DFT results

1. apatite-type Sr<sub>5</sub>(PO<sub>4</sub>)<sub>3</sub>F(10-10) slab, terminated by Sr over O, from the bulk band edges: HSE E<sub>vac</sub> − E<sub>CBM</sub> -0.3 eV